compound	symmetry	system	functional	remark	result
La₄GaN₅(100)	Cmc2₁	-	HSE06, as a correction to r2SCAN+rVV10	about 0.7 eV more on a face of like energy	ionisation energy by HSE06 at the most stable face 2.98 eV; electron affinity by HSE06 0.98 eV
Co₁₈Au₂₀Ge₃	I4/mmm	-	DFT-r2SCAN	-	largest atomic moment 2.11 μB; size of the spin polarisation at Fermi level 45 %
Ca3GeO	Pnma	-	DFT-HSE06	-	energy of formation -1.60 eV/atom
CsCu₂VSe₄	Ama2	-	DFT-r2SCAN	-	energy of formation -0.86 eV/atom
Re2B3	P-3m1	dilute Cu solute	DFT-r2SCAN	-	heat of solution of Cu 2.36 eV; heat of solution of Cu at saturation 2.36 eV; change of volume by one atom of Cu -1.7 Å³; excess of the heat at saturation over that from the element 0.00 eV
Lu₇AgGe₄O₂₀	P2₁/c	-	DFT-r2SCAN	-	density 7.58 g/cm³; cohesive energy 6.11 eV/atom
Ag₈Ru₈O₂₇(010)	P1	-	DFT-r2SCAN	-	surface energy 0.69 J/m2
NaCaVO₄	Cmcm	-	DFT-r2SCAN	-	net moment 0.00 μB/atom
CsTlZnB2O5	P-1	-	DFT-HSE06	-	calculated least direct gap 4.77 eV
Ir₅Ge₃	R3̄m	-	DFT-r2SCAN	-	calculated band gap 0.00 eV
Ta₂Te₂O₁₁	C2/c	V_O⁰ center	DFT-HSE06	-	change of the net moment by a vacancy 0.00 μB
BaNb₇O₉	P4/mmm	-	DFT-r2SCAN	-	energy of formation -2.52 eV/atom
ZnAlPS	Cc	-	DFT-r2SCAN	-	net moment 0.00 μB/atom
Zr3In	I4/mmm	(100) surface	DFT-r2SCAN	-	work function 3.82 eV
PrZnAsO	P4/nmm	-	DFT-r2SCAN	-	mean surface energy of the equilibrium shape 0.72 J/m²; flatness of the equilibrium shape 1.26; elongation of the equilibrium shape 1; sphericity of the equilibrium shape 0.83; formation energy of a 5 nm particle -1.853 eV per atom
Ag₂Ga₂Te₃S	C2	-	G0W0 with spin-orbit coupling	-	calculated band gap 1.39 eV
Mg11Zn4ScS16	I4/mmm	(310) surface	DFT-r2SCAN	-	surface energy 0.63 J/m2
PbAu₇TcSb₇F₄₈	P1̄	-	r2SCAN+rVV10	-	calculated band gap 1.22 eV
KNbO2	R-3m	(10-11) surface	DFT-r2SCAN	-	surface energy 0.30 J/m2
Zn₃CoSe₄	Pmc2₁	-	DFT-r2SCAN	-	bulk modulus 65 GPa
ZrCu₂Zn	Fm3̄m	Hᵢ center	DFT-r2SCAN	-	binding energy of one added H atom -0.07 eV; volume that one added H atom takes up 3.0 Å³; change of the cell's net moment with one H atom added 0.00 μB
Magnéli phase Ti₆O₁₁(103)	-	-	r2SCAN+U	-	adsorption energy of H on an anion 0.08 eV
In₆AsP₅	P3m1	-	r2SCAN+rVV10	-	density 4.91 g/cm³; energy above competing phases 9 meV/atom; cohesive energy 3.40 eV/atom
Mg₇Be₁₆N₁₅	C2/m	-	SCAN	-	volume 7.5 Å³/atom
cadmium diarsenide(321)	I4₁22	-	r2SCAN+rVV10	-	surface energy 0.70 J/m2
PbVO₃(OH)	Pc	-	r2SCAN+rVV10	-	energy of formation -1.95 eV/atom
SrIr₂(100)	Fd3̄m	-	DFT-r2SCAN	-	surface energy 1.42 J/m2
Cs5BaPd9Se12	Fmm2	-	DFT-r2SCAN	-	shear modulus 8 GPa; Young's modulus 22 GPa
Ba₂MnO₃(210)	Pnma	-	RPBE	-	adsorption energy of H by RPBE -0.20 eV
NiIrSn₂(120)	Pnnm	non-spin-polarized	r2SCAN+rVV10	-	work function 4.44 eV
HfTi2Sn3B2O9N2	P312	neutral N vacancy, N-rich	DFT-r2SCAN	-	defect formation energy 8.39 eV
ScMn₅Ga₇	Imm2	-	DFT-r2SCAN	-	shear modulus 48 GPa; Young's modulus 119 GPa